Calculated properties

We ran r2SCAN on SrGa2O4 (space group P21/c) and found that its calculated direct gap Eg^dir is 3.85 eV.
We ran PBEsol on SnPa₁₅N₁₆ (space group No. 229) and found that its density is 13.31 g/cm^3, its decomposition energy (negative if stable) is 129 meV atom⁻¹ and its total density of states (TDOS) at EF is 0.59 per eV per atom.